Simulation summary

| crystal | case | functional | remark | result |
|---|---|---|---|---|
| interstitial F near the interface of SiO2 on Si(001) (model 2) | 1.3 Å into the Si from interface 1, bonded to 2 Si at charge +1, bonded to 1 Si at charge -1 | DFT-r2SCAN | one site in one model; includes a wider rearrangement of the stack; its rebonding leaves an atom further out short of a bond; the defect moves or rebonds away from this site; its depth differs with its charge; the same calculation in HSE06 missed its lab check | transition level above valence band of Si (+1/-1) 0.27 eV |
| Hf_Si near the HfO2/Si(001) interface | at 0.4 Å from interface 2 into a-HfO2 (bottom Si(001) face / a-HfO2), site bonded to 2 O plus 2 Si | DFT-HSE06 | one site in one model; one charge is only metastable; includes a wider rearrangement of the stack; not converged with the cell's size; this method missed its lab check | transition level above valence band of Si (+2/+1) -0.03 eV; transition level below conduction band of Si (+2/+1) 1.16 eV; transition level above valence band of amorphous HfO2 (+2/+1) 2.82 eV; transition level below conduction band of amorphous HfO2 (+2/+1) 2.73 eV |